DFT results

We ran DFT-PBEsol on Mg$_2$AuZn$_3$ (R$\bar{3}$m) and found that its average DOS within approximately ±0.2 eV of the Fermi level is 0.261 states/eV per atom.